Calculated properties

Calculations on aqueous-phase scission of the tungsten–oxygen bond in WO₂(OH)-OWO₂OH (a molecular model for WO₃) by the F⁻ ion (3 additional explicit water molecules, 1 M etchant, alternative to the lowest pathway found, incoming group binds to the metal first) with ωB97M-V/SMD//B3LYP-D4 (remark: this method missed its lab check; the metal has fewer neighbors than in many solids, so may react far more easily than its film; the metal may hold too few waters; ωB97M-V's barriers on metals are below measured ones; forms with a further bridge, which can be much lower, were left out) yield an effective activation Gibbs energy at 25 °C (maximum rise above the lowest preceding minimum, reactants included) of 38.4 kJ mol⁻¹.
Calculations on the breaking of the Si-O bond in a cluster model of SiO₂, Si(OH)₃-OSi(OH)₂F, by HF with H₃O⁺ participation in the aqueous phase (microsolvated by 3 additional H2O, c(preassociated etchant) = 1 mol/L, competing associative path, not the lowest path found) with ωB97M-V/C-PCM//B3LYP-D4 (remark: this method missed its lab check) yield an effective activation Gibbs energy at 25 °C (maximum rise above the lowest preceding minimum, reactants included) of 62.7 kJ mol⁻¹.
With ωB97M-V/C-PCM//B3LYP-D4, we obtain for the aqueous cleavage of the Y-O bond of YF2(H2O)-OY(OH)2(H2O) (a cluster model of Y2O3) by HF2⁻ (3 further explicit waters, etchant at 1 mol/L, a path on which the metal first binds the new group) (remark: this method missed its lab check; another path, with a much lower barrier, may be taken instead; the metal has fewer neighbors than in many solids, so may react far more easily than its film; the metal may hold too few waters; ωB97M-V's barriers on metals are below measured ones; forms with a further bridge, which can be much lower, were left out) an effective activation Gibbs energy at 25 °C (maximum rise above the lowest preceding minimum, reactants included) of 31.5 kJ mol⁻¹ and a log10 of the reaction rate per bond in 1/s from the Eyring equation at 25 °C with 1 M etchant of 7.3.
With DLPNO-CCSD(T)/CBS//B3LYP-D4 plus ωB97M-V/SMD solvation, we obtain for water-induced Si–F bond scission in the Si(SiH₃)₃–F cluster model of post-halogen-etch Si in aqueous media (1 extra explicit H2O, pure water with no added etchant, direct, adduct-free) (remark: this method missed its lab check) an effective activation Gibbs energy at 25 °C (maximum rise above the lowest preceding minimum, reactants included) of 113.9 kJ mol⁻¹ and a common logarithm of the transition-state theory (TST) rate per bond per second in pure water at 25 °C of -7.2.
With ωB97M-V/C-PCM//B3LYP-D4, we obtain for aqueous germanium–germanium bond oxidation in the Ge(GeH₃)(OH)F–GeH₃ cluster model of Ge with HO₂⁻ as the oxidant (multistep oxidation in 1 M etchant with 3 extra explicit solvent waters) (remark: this method missed its lab check; probably too high, as this functional overestimates saddles with a long O-O bond; ωB97M-V's barriers for Ge and SiGe are far above those from measured etch rates) an effective activation Gibbs energy at 25 °C (maximum rise above the lowest preceding minimum, reactants included) of 81.4 kJ mol⁻¹ and a log10 of the reaction rate per bond in 1/s from the Eyring equation at 25 °C with 1 M etchant of -1.5.
With ωB97M-V/SMD//B3LYP-D4, we obtain for the aqueous cleavage of the Si-Si bond of Si(SiH3)(OH)2-SiH3 (a cluster model of silicon) by F⁻ (1 further explicit water, etchant at 1 mol/L, associative path) (remark: this method missed its lab check; with so few waters the barrier may be far off) an effective activation Gibbs energy at 25 °C (maximum rise above the lowest preceding minimum, reactants included) of 15.7 kJ mol⁻¹ and a log10 of the reaction rate per bond in 1/s from the Eyring equation at 25 °C with 1 M etchant of 10.0.
With r2SCAN-D4/SMD//B3LYP-D4, we obtain for the aqueous-phase hydrolysis of the Si-O linkage by H₃O⁺ in the Si(OH)F₂-OSiH₃ cluster representing SiO₂ (1 extra explicit H2O, 1 M etchant, associative mechanism) (remark: this method missed its lab check; with so few waters the barrier may be far off) an effective activation Gibbs energy at 25 °C (maximum rise above the lowest preceding minimum, reactants included) of 104.1 kJ mol⁻¹ and a log10 of the reaction rate per bond in 1/s from the Eyring equation at 25 °C with 1 M etchant of -5.4.
Calculations on the aqueous cleavage of the Ti-O bond of Ti(OH)F2-OTi(OH)3 (a cluster model of TiO2) by F⁻ (3 further explicit waters, etchant at 1 mol/L, an alternative to the lowest path found, a path on which the metal first binds the new group) with ωB97M-V/SMD//B3LYP-D4 (remark: this method missed its lab check; rough, as a constrained structure stands in for a saddle; the metal has fewer neighbors than in many solids, so may react far more easily than its film; the metal may hold too few waters; ωB97M-V's barriers on metals are below measured ones; forms with a further bridge, which can be much lower, were left out) yield an effective activation Gibbs energy at 25 °C (maximum rise above the lowest preceding minimum, reactants included) of 44.2 kJ mol⁻¹.